DFT results

compound	symmetry	case	theory	result
MgCd2Ti3Ru3Ir3	Imm2, #44	-	MACE-MPA-0 (machine-learned potential)	bulk modulus 187 GPa
Ni2TaAl3	Cmmm, #65	-	DFT-LDA	near-Fermi-level density of states (DOS, window half-width ≈ 0.2 eV) 0.549 states/eV per atom
Pb3Sn2Se4Te	R3m, #160	shear strain of +6.75% between the [0001] and [1-100] directions	mBEEF	calculated band-gap energy 0.38 eV
SnCo3Ge2	P6/mmm, #191	-	DFT-LDA	atomic volume 13.9 Å³ per atom